{"compound": "C on O's site with added H near the interface of amorphous Al2O3 on β-Ga2O3(-201)", "system": "β-Ga₂O₃, d = 0.8 Å from interface 1", "method": "r²SCAN", "remark": "one site in one model; the passivant doesn't stay bonded at the defect; includes a wider rearrangement of the stack; an unsure charge correction; the same calculation in HSE06 missed its lab check", "defect transition energy (+5/+1) measured upward from the top of the β-Ga₂O₃ valence band [eV]": 1.82}
{"compound": "a-HfO₂ (6.7 OH/nm²)", "system": "surface O atom (bonded to Hf, and to Hf of the adsorbate; 0.3 Å below the adsorbate-free surface's top heavy atom) beside the adsorbed product of the step O-H* + O-Hf(NMe2)3* → (O)2Hf(NMe2)2* + HNMe2 (earlier: Hf(NMe2)4 binds at O-H and loses NMe2 as HNMe2), areal coverage of 0.84 per square nanometer", "method": "PBEsol ΔSCF on r2SCAN+rVV10 geometries", "remark": "its lab check passed, but had no case like this; one small patch, and a learned potential made the glass; the product may have lower forms", "BE(O 1s) relative to E_vac of the surface prior to adsorption (single-line experimental calibration) [eV]": 534.25, "oxygen 1s core-electron binding energy shift (ΔCEBE) from the same level in the substrate [eV]": -0.27}
{"compound": "*SiH₂F → *SiHF + *H over Pt(111)", "method": "harmonic transition-state theory on r2SCAN+rVV10//rev-vdW-DF2", "remark": "the same calculation in rev-vdW-DF2 missed its lab check on barriers; the saddle is mainly another motion than the bond's breaking", "log10 of the forward rate coefficient in s⁻¹ at 200 °C": 12.1, "log10 of the forward rate coefficient in s⁻¹ at 300 °C": 12.1, "log10 of the forward rate coefficient in s⁻¹ at 400 °C": 12.1, "base-10 logarithm of the per-site reverse rate constant in s⁻¹ at 300 °C and unit coverages": 0.7}
{"compound": "S-doped AlP (F-43m, 3.8×10²⁰ cm⁻³, 1.56% of P sites substituted)", "system": "periodic neutral impurities, r2SCAN lattice of the undoped host, spin-orbit coupling neglected", "method": "HSE06 on r2SCAN geometries", "remark": "this method missed its lab check", "Fermi level relative to the valence band maximum [eV]": 2.500, "m*e,opt [m0]": 0.371, "ωp (unscreened) [eV]": 1.19}
{"compound": "a-SiO₂ (4.1 OH/nm²)", "system": "reaction O-H* + O-Zr(OH)3* → (O)2Zr(OH)2* + H2O (condensation; following O-H* + ZrCl4 → O-ZrCl3* + HCl and then O-ZrCl3* + H2O → O-ZrCl2(OH)* + HCl and then O-ZrCl2(OH)* + H2O → O-ZrCl(OH)2* + HCl and then O-ZrCl(OH)2* + H2O → O-Zr(OH)3* + HCl; the grafted Zr is bonded to one O and one OH of the surface), calculated in a cell of 1.45 square nanometers", "method": "HSE06-D3(BJ)//r2SCAN+rVV10", "remark": "one patch of a glass that a learned potential made", "calculated thin-slab Eg including surface states prior to reaction [eV]": 6.85, "vacuum-referenced highest occupied level of the unreacted slab [eV]": -8.37, "lowest unoccupied orbital energy of the unreacted slab on the vacuum scale [eV]": -1.52, "calculated band gap of the thin slab at the transition state (surface states included) [eV]": 7.11}
{"compound": "CH₃O adlayer on the Al/Cu-terminated (001) surface of η2-CuAl (axis setting b < c < a)", "system": "1.23 nm² of surface per periodic cell", "method": "rev-vdW-DF2", "remark": "the surface itself rearranges; at best metastable in rev-vdW-DF2; may be far too high, as forms that rebuild the surface were set aside", "work function of the adsorbate-covered surface at 8.1 per nm² [eV]": 2.76, "mean atoms-in-molecules (Bader) net charge per adsorbate at 8.1 per square nanometre [e]": -0.91}
{"compound": "Al,H-codoped polar orthorhombic Hf₀.₅Zr₀.₅O₂ (Pca2₁) with Al on 3.12% of cation sites and H on 1.56% of anion sites", "system": "zero external stress, one special quasi-random Zr₁₆Hf₁₅AlO₆₃H cell, domain-wall-free switching with interchange of the spacer and polar layers", "method": "r2SCAN+rVV10", "remark": "this method missed its lab check; another path to the same state is lower; real films switch at far lower fields", "Ec,int from the path's maximum slope, forward direction [MV/cm]": 17.6, "ideal coercive field from the steepest point of the switching energy profile, backward [MV/cm]": 15.0}
{"compound": "bare (110)-oriented tungsten surface", "system": "surface W atom (bonded to 10 W, and to F of the adsorbate; 0.1 Å above the adsorbate-free surface's top heavy atom; one of 7 alike) beside the adsorbed product of the step WF5* → WF4* + F* (earlier: WF6 dissociates at its bond to F), areal coverage of 0.88 per square nanometer", "method": "r2SCAN on r2SCAN+rVV10 geometries", "remark": "the product may have lower forms", "ground-state q_Bader(W) [e]": 0.28, "W Bader charge (core-hole state, incl. hole charge) [e]": -0.30, "max–min spread in initial-state W 4f7/2 chemical shifts among like atoms [eV]": 0.17}
{"compound": "the reaction HfH(NH2)Cl* → HfHCl* + NH2* on Hf/N-terminated HfN(100)", "method": "optB88-vdW//rev-vdW-DF2", "remark": "the same calculation in rev-vdW-DF2 missed its lab check", "Ea from the adsorbed reactant [eV]": 1.16}
{"compound": "[Au(NH₂OH)(OH)] species in an aqueous medium", "system": "linear, singlet, ligand bound by 1 amine N, protonated at O on N; ligand, in any protonation state: hydroxylamine", "method": "B3LYP-D4/C-PCM with 12 explicit outer waters", "average distance from gold to the coordinated amino nitrogen [angstrom]": 2.049, "average gold–hydroxide bond distance [angstrom]": 2.035, "hydrogen-bond number NHB (donor: solute, acceptor: outer waters)": 3, "total number of HBs accepted from the outer solvating waters": 3}
{"compound": "amorphous oxide of In and Zn in the atomic ratio 1:2", "system": "O atom (neighbours Zn at 1.99 Å (which has 4 O), Zn at 2.01 Å (4 O), Zn at 2.05 Å (4 O), In at 2.17 Å (5 O); 2.59 Å from the defect) at an O vacancy (charge +2; the missing O was bonded to 1 In and 3 Zn; nearest metals Zn at 1.9 Å, Zn at 2.3 Å, In at 2.3 Å, Zn at 2.6 Å and Zn at 2.9 Å)", "method": "LAK on r2SCAN geometries", "remark": "such values missed their lab check; a learned potential made the glass", "¹⁷O quadrupole coupling constant (C_Q) [MHz]": -2.16, "electric-field-gradient (EFG) asymmetry η": 0.81}
{"compound": "C-substituted InAlP₂ (P-4m2, 6.25% of Al atoms replaced, dopant density 6.8×10²⁰ cm⁻³)", "system": "ordered alloy, periodic neutral dopants, undoped r2SCAN lattice, site symmetry m, no SOC", "method": "r²SCAN", "remark": "not checked against measurements; another form is close in energy, and other methods may prefer it; other states lie between the host-like edges", "calculated ΔEg on doping (host-like band edges) [eV]": 0.038}